Calculated properties

DFT-PBE run on Sn2TeS2Se, sheet (remark: doubtful) finished: WF = 5.26 eV
PW91 run on AsAuLi2 (Fm-3m) finished: DOS near EF (about ±0.2 eV) = 0.323 states/eV per atom, avg. Fermi velocity vF = 8.481 10⁵ m/s